DFT results

At the r2SCAN+rVV10 with HSE06 band edges level, I4/mcm TlInSe2(100) on Pmn21 Ag3PSe4(010) shows a band offset VBM(TlInSe2) − VBM(Ag3PSe4) of -0.126 eV and a band offset CBM(TlInSe2) − CBM(Ag3PSe4) of -0.505 eV. According to r2SCAN+rVV10 with HSE06 band edges, a SrHg(100) contact to MgAl2Se4(0001), fit 2 (remark: this method failed a lab check: a barrier's change between two metals on one substrate) has a ΦBn of -0.226 eV and a ΦBp of 2.18 eV. At the DFT (r2SCAN) level, orthorhombic NiPSc (Pnma, no. 62) shows a modulus of rigidity of 97 GPa and a Young's modulus of 242 GPa. At the DFT (r2SCAN) level, Y3InO6 (R-3) shows a formation energy of -3.36 eV atom⁻¹. According to DFT (r2SCAN), rhombohedral C4Ti3V (R-3m, no. 166) has a modulus of rigidity of 208 GPa and a Young's modulus of 499 GPa. According to r2SCAN+rVV10, the interface between Sn(100) and Ga-terminated 211 MAX-structured Ti2GaC(0001) has a work of interfacial separation per unit area of 1.46 J m⁻², an interfacial work of adhesion (bounded above by 2γ of the metal) of 1.19 J m⁻², a contact angle of 0 deg and an interfacial spacing d of 2.42 Å. According to r2SCAN+rVV10, a film of TcP3(100) on rhombohedral Al2O3(11-23), fit 2 has an interface separation energy of 1.01 J m⁻², a minimum interfacial distance of 1.65 Å and an interface dipole of 0.360 eV. According to r2SCAN+rVV10 with HSE06 band edges, Nb(110) on LiYF4(101) (scheelite structure) has a ΦBn of 3.19 eV. According to r2SCAN+rVV10, a film of TiSi2(010) (Cmcm) on Sb2Te3(0001) (remark: this method failed a lab check: work of separation) has an interface separation energy of 1.20 J m⁻². At the r2SCAN+rVV10 with HSE06 band edges level, Pbcn W2C(101) on Pnma SrV2O6(100) (remark: this method failed a lab check: a barrier's change between two metals on one substrate) shows a ΦBn of 0.498 eV and a ΦBp of 3.71 eV. At the r2SCAN+rVV10 with HSE06 band edges level, hexagonal CdS(0001)B on a PbS(111) substrate, fit 2 shows a band offset VBM(CdS) − VBM(PbS) of -1.21 eV and a band offset CBM(CdS) − CBM(PbS) of 0.541 eV. According to r2SCAN+rVV10 with HSE06 band edges, a Ru2Si(001) contact to ilmenite-type CaSnO3(10-14) (remark: this method failed a lab check: a barrier's change between two metals on one substrate) has a ΦBn of 0.746 eV and a ΦBp of 4.06 eV. At the r2SCAN+rVV10 level, a film of tetragonal GeO2(100) on Sb2Te3(0001) shows an interface separation energy of 0.263 J m⁻², a minimum interfacial distance of 3.13 Å and an interface dipole of 0.962 eV. At the DFT (r2SCAN) level, an Ir3Ti/amorphous Al2O3 stack (remark: a learned potential made the glass) shows a workfunction of the detached gate metal of 4.30 eV and an ideal work of separation with unrelaxed surfaces of 1.94 J m⁻². At the r2SCAN+rVV10 with HSE06 band edges level, Si3Ge(112) [diamond structure (110)] on a TmNiSb(110) substrate (remark: 4f levels left out) shows a band offset VBM(Si3Ge) − VBM(TmNiSb) of -0.0499 eV and a band offset CBM(Si3Ge) − CBM(TmNiSb) of 0.392 eV. According to r2SCAN+rVV10, the interface between TiAl(101) and HfO2(110) (polar orthorhombic hafnia type) has an interfacial spacing d of 1.13 Å.